Calculated properties

Within LAK on r2SCAN geometries, an O atom (bonded to 1 In, 1 Ga and 1 Zn; 2.75 Å from the defect) at interstitial H (charge -1; as H on metal; nearest metals Ga at 1.5 Å, Zn at 2.5 Å, In at 2.6 Å, Zn at 2.9 Å and In at 3.3 Å) in amorphous InGaZnO4 (cooled at 270 K/ps) (remark: such values missed their lab check; a learned potential made the glass; usually not the lowest form at this charge) is found to have a quadrupole coupling C_Q of ¹⁷O of -5.50 MHz.